We ran PBE on ordered SnS0.5Se0.5 (No. 8) (remark: doubtful: it includes the strain energy of another functional's geometry) and found that its energy per atom referenced to the Pmn21 atomic arrangement is 0.156 meV per atom.